Formula, Symmetry, Theory, Result
Sc6RhAg, I4/mmm, DFT-r2SCAN, cell volume per atom 22 Å³/atom
Rb6PoO6, R-3, r²SCAN shifted to the HSE06 gap, calculated onset–gap separation (E_onset − E_gap) 0.50 eV; direct-transition absorption onset at α = 10 × 10⁴ cm⁻¹ 3.33 eV; α_direct at λ = 589 nm 0.00 per μm; theoretical maximum power conversion efficiency of a 0.5 μm thick solar cell from direct absorption 4.3 %
MgZnCoF6, P-31c, r²SCAN+U, net magnetization 0.3 Bohr magnetons per atom
Y3Fe8Ni, R-3m, DFT-r2SCAN, d ln μ/d ln V of the magnetic moment μ 0.72; bulk modulus 109 GPa
V5Fe6Zn, Immm, DFT-r2SCAN, zinc electric field gradient (V_zz) 0.58 ×10²¹ V/m²; EFG asymmetry parameter η at the Zn site 0.56; magnitude of e²qQ/h at the Zn site 1.71 MHz; highest Zn NQR frequency 0.486 MHz
Sr2MnInSe5, Cmc21, r²SCAN+rVV10, partial DOS of Sr 4d states at E_F per eV and Sr atom 0.041; partial DOS of Mn 3d states at E_F per eV and Mn atom 0.41; partial DOS of In 5s states at E_F per eV and In atom 0.002; partial DOS of In 5p states at E_F per eV and In atom 0.014; partial DOS of Se 4p states at E_F per eV and Se atom 0.34
Sc3RuGa3, C2/m, DFT-r2SCAN, ruthenium electric field gradient (V_zz) -8.39 ×10²¹ V/m²; EFG asymmetry parameter η at the Ru site 0.80; magnitude of e²qQ/h at the Ru site 93.3 MHz; highest Ru NQR frequency 25.5 MHz
Zn4SeS3, R3m, DFT-r2SCAN, ratio of bulk to shear moduli (K/G) 2.19; P-wave velocity V_P 5.19 km s⁻¹; transverse acoustic velocity 2.77 km s⁻¹; Debye sound velocity v_D 3.09 km s⁻¹; θ_D 337 K; minimum lattice thermal conductivity 0.80 W/(m K)
Cs4PuF7, C2/m, DFT-r2SCAN, b-axis hole effective mass 46 m_e
Hf2Co17, R-3m, DFT-r2SCAN, magnitude of the spin contribution to the hafnium magnetic moment in the presence of SOC 0.40 μ_B; magnitude of the spin contribution to the cobalt magnetic moment in the presence of SOC 1.84 μ_B; net spin magnetic moment including spin–orbit interaction 27.63 μB per formula unit
CsRa2I5, Immm, DFT-HSE06, calculated band-gap energy 4.1 eV
AgSn2SeS3, R-3m, r²SCAN+rVV10, CIE 1976 lightness 60; CIE a* 2; CIELAB yellow-blue coordinate b* 0.00; chroma C* 2